First-principles data

Within DFT-LDA, In2S3 [R-3c] is found to have a hole effective mass (harmonic mean over directions) of 0.646 m0.